First-principles data

compound, system, method, remark, vibrational frequency in the harmonic approximation [1/cm], anharmonic wavenumber estimated from a Morse potential [1/cm], ν̃_harm with H replaced by ²H [1/cm]
Q³ α-cristobalite SiO2(101) surface (4.9 SiOH nm⁻²), "band of the O-H stretch of OH bonded to Si (one mode per cell) at the reacting site after the step O-HfCl3* + iPrOH → O-HfCl2(OiPr)* + HCl (earlier: HfCl4 binds at O-H and loses Cl as HCl), simulation cell of 1.6 nm²", r2SCAN+rVV10, such values missed their lab check in r2SCAN+rVV10; the product may have lower forms, 3801, 3612, 2769